{"compound": "BaSSe2", "space_group": "P-42_1m, tetragonal", "system": "-3% strain along [100], no Poisson relaxation", "method": "HISS", "theoretical minimum direct band gap [eV]": 2.383}
{"compound": "K3LuTa2O8", "space_group": "P-3m1", "system": "on the lattice of K3LuV2O8", "method": "DD-r2SCANH", "theoretical minimum direct band gap [eV]": 7.758}